Computed values

Q: What does harmonic transition-state theory on optB88-vdW//rev-vdW-DF2 give for the reaction Ir(acac)(CO)2* → Ir(CH3C(O)CC(CH3)O)(CO)2* + H* on Ir(211) precovered with 7.7 NH per nm² (1.82 nm² cell, acac: acetylacetonate) (remark: the same calculation in rev-vdW-DF2 missed its lab check on clean surfaces' barriers; the barrier may be far too high, as the path may not begin at the reactant's lowest pose; may be too fast, as any rise to the separated fragments isn't counted)?
A: The log10 of the reaction probability per collision from the gas (300 °C, if the layer doesn't block it) is 0.0.

Task: estimate the harmonic transition-state theory on rev-vdW-DF2 result for dissociation of adsorbed N2H4 into 2 adsorbed NH2 on Mo(110) at an I precoverage of 6.2 nm⁻² (A = 1.12 nm²) (remark: this method missed its lab check on clean surfaces' barriers; any barrier to entering the layer is left out; only an estimate, as no saddle converged).
Answer: log10 of the reaction probability per collision from the gas (300 °C, if the layer doesn't block it) -0.2

Task: estimate the harmonic transition-state theory on r2SCAN+rVV10//rev-vdW-DF2 result for the reaction Rh(acac)(cod)* → Rh(acac)* + cod* on Rh(111) precovered with 5.1 H per nm² (1.57 nm² cell, acac: acetylacetonate, cod: 1,5-cyclooctadiene) (remark: the same calculation in rev-vdW-DF2 missed its lab check on clean surfaces' barriers; any barrier to entering the layer is left out; only an estimate, as no saddle converged; the slab's lower magnetic state isn't used; may be too fast, as any rise to the separated fragments isn't counted).
Answer: log10 of the reaction probability per collision from the gas (300 °C, if the layer doesn't block it) 0.0

Task: estimate the harmonic transition-state theory on r2SCAN+rVV10//rev-vdW-DF2 result for the reaction SiH3CH3* → SiH2CH3* + H* on Si-terminated CoSi2(111) precovered with 3.6 CO per nm² (1.12 nm² cell) (remark: the same calculation in rev-vdW-DF2 missed its lab check on clean surfaces' barriers; any barrier to entering the layer is left out).
Answer: log10 of the reaction probability per collision from the gas (300 °C, if the layer doesn't block it) -4.1

Q: What does harmonic transition-state theory on optB88-vdW//rev-vdW-DF2 give for the reaction Si3H8* → SiH3SiH2SiH2* + H* on Si-terminated TaSi2(10-12) precovered with 6.5 I per nm² (1.53 nm² cell) (remark: the same calculation in rev-vdW-DF2 missed its lab check on clean surfaces' barriers; the surface itself rearranges; the search may have missed a lower arrangement of the layer; the barrier may be far too high, as the top wasn't joined to the reactant; no saddle, as the path falls straight to the products; further bonds break past the saddle)?
A: The log10 of the reaction probability per collision from the gas (300 °C, if the layer doesn't block it) is -19.5.

Task: estimate the harmonic transition-state theory on r2SCAN+rVV10//rev-vdW-DF2 result for surface Co(CH2CHCH2)(CO)3 splitting into Co(CO)3 and CH2CHCH2, all adsorbed, on Co/Si-terminated CoSi(100) precovered with 5.1 I per nm² (A = 1.56 nm²) (remark: the same calculation in rev-vdW-DF2 missed its lab check on clean surfaces' barriers; any barrier to entering the layer is left out; the slab's lower magnetic state isn't used; may be too fast, as any rise to the separated fragments isn't counted).
Answer: log10 of the reaction probability per collision from the gas (300 °C, if the layer doesn't block it) -10.1

Task: estimate the harmonic transition-state theory on r2SCAN+rVV10//rev-vdW-DF2 result for the surface reaction Ti(CH3)Cl3(ad) → Ti(CH3)Cl2(ad) + Cl(ad) on the Si termination of C54-TiSi2(111) in the presence of 17.6 preadsorbed Ti atoms per nm² (A = 1.36 nm²) (remark: the same calculation in rev-vdW-DF2 missed its lab check on clean surfaces' barriers; the program warned about an electronic state; may be too fast, as any rise to the separated fragments isn't counted).
Answer: log10 of the reaction probability per collision from the gas (300 °C) 0.0

Q: What does harmonic transition-state theory on r2SCAN+rVV10//rev-vdW-DF2 give for the reaction Sc(Me-amd)Cp2* → Sc(Me-amd)(Cp)* + (Cp)* on Al/Sc-terminated Al3Sc(111) precovered with 2.5 CH3CH(CH2)CH3 per nm² (2.03 nm² cell, Me-amd: N,N'-dimethylacetamidinate) (remark: the same calculation in rev-vdW-DF2 missed its lab check on clean surfaces' barriers; the barrier may be far too high, as the path may not begin at the reactant's lowest pose; the barrier may be far too high, as the top wasn't joined to the reactant; any barrier to entering the layer is left out; no saddle, as the path falls straight to the products; may be too fast, as any rise to the separated fragments isn't counted)?
A: The log10 of the reaction probability per collision from the gas (300 °C, if the layer doesn't block it) is -7.6.

Task: estimate the harmonic transition-state theory on RPBE//rev-vdW-DF2 result for the reaction Ru(chd)(CO)3* → Ru(chd)(CO)2* + CO* on Ru(0001) precovered with 7.5 CO per nm² (1.59 nm² cell, chd: 1,3-cyclohexadiene) (remark: may be too fast, as any rise to the separated fragments isn't counted).
Answer: log10 of the reaction probability per collision from the gas (300 °C, if the layer doesn't block it) -15.8

Task: estimate the harmonic transition-state theory on RPBE//rev-vdW-DF2 result for the reaction Ti(N(CH3)2)2Cl2* → Ti(N(CH3)2)Cl2* + N(CH3)2* on Al-terminated γ-TiAl(110) precovered with 3.7 CH3CH(CH2)CH3 per nm² (A = 1.37 nm²) (remark: the surface itself rearranges; the layer rearranges into a higher form than its reference, and a lower one may exist; may include a further rebuilding of the surface; may be too fast, as any rise to the separated fragments isn't counted).
Answer: log10 of the reaction probability per collision from the gas (300 °C, if the layer doesn't block it) -54.2

Task: estimate the harmonic transition-state theory on optB88-vdW//rev-vdW-DF2 result for the reaction NiCp(NO)* → Ni(cyclo[CCHCHCHCH])(NO)* + H* on Ni/Si-terminated NiSi(111) precovered with 2.6 N(CH3)2 per nm² (1.16 nm² cell) (remark: the same calculation in rev-vdW-DF2 missed its lab check on clean surfaces' barriers; the layer rearranges into a higher form than its reference, and a lower one may exist; a lower path may have been missed; may be too fast, as any rise to the separated fragments isn't counted).
Answer: log10 of the reaction probability per collision from the gas (300 °C, if the layer doesn't block it) 0.0

Q: What does harmonic transition-state theory on rev-vdW-DF2 give for the reaction Ru(acac)2(CO)2* → Ru(acac)2(CO)* + CO* on Al-terminated RuAl(100) precovered with 14.9 Al per nm² (1.61 nm² cell, acac: acetylacetonate) (remark: this method missed its lab check on clean surfaces' barriers; the layer is metastable; may be too fast, as any rise to the separated fragments isn't counted)?
A: The log10 of the reaction probability per collision from the gas (300 °C) is -1.8.

Q: What does harmonic transition-state theory on rev-vdW-DF2 give for the Al(CH3)2Cl* → Al(CH3)Cl* + CH3* step on an Al-terminated θ-CuAl2(001) slab carrying 2.2 co-adsorbed hfac per nm² (1.83 nm² cell, hfac: hexafluoroacetylacetonate) (remark: this method missed its lab check on clean surfaces' barriers; the layer has a lower arrangement that the search missed; counts from the reactant's rearranged layer; the top may be too high, as its layer is in a higher form than the reactant's; the search may have missed a lower arrangement of the layer; may be too fast, as any rise to the separated fragments isn't counted)?
A: The log10 of the reaction probability per collision from the gas (300 °C, if the layer doesn't block it) is -4.2.

Q: What does harmonic transition-state theory on rev-vdW-DF2 give for the splitting of adsorbed WF6 into adsorbed WF5 and one F adatom on the Si-terminated (112) face of tetragonal WSi2 precovered with fluorine at an areal density of 14.5 atoms/nm² (A = 1.24 nm²) (remark: this method missed its lab check on clean surfaces' barriers; the barrier may be too high, as the path starts above the reactants' lowest state; the surface itself rearranges; counts from the reactant's rearranged layer; the top may be too high, as its layer is in a higher form than the reactant's; may include a further rebuilding of the surface; no saddle, and the path may rise further; may be too fast, as any rise to the separated fragments isn't counted)?
A: The log10 of the reaction probability per collision from the gas (300 °C, if the layer doesn't block it) is -10.8.

Task: estimate the harmonic transition-state theory on RPBE//rev-vdW-DF2 result for the reaction SiH3N(CH3)2* → N(CH3)2* + SiH3* on Ru/Si-terminated CsCl-type RuSi(110) precovered with 7.2 Cl per nm² (A = 0.97 nm²) (remark: the barrier may be too high, as the path starts above the reactants' lowest state; the layer rearranges into a higher form than its reference, and a lower one may exist; only an estimate, as no saddle converged; may be too fast, as any rise to the separated fragments isn't counted).
Answer: log10 of the reaction probability per collision from the gas (300 °C, if the layer doesn't block it) -41.4

Q: What does harmonic transition-state theory on optB88-vdW//rev-vdW-DF2 give for surface Al(C2H5)3 splitting into Al(C2H5)2 and C2H5, all adsorbed, on Al/Ir-terminated IrAl(110) precovered with 9.8 F per nm² (A = 1.02 nm²) (remark: the same calculation in rev-vdW-DF2 missed its lab check on clean surfaces' barriers; the layer has a lower arrangement that the search missed; the saddle has no imaginary mode on a rigid slab; the surface itself rearranges; the search may have missed a lower arrangement of the layer; may include a further rebuilding of the surface; any barrier to entering the layer is left out; may be too fast, as any rise to the separated fragments isn't counted)?
A: The log10 of the reaction probability per collision from the gas (300 °C, if the layer doesn't block it) is 0.0.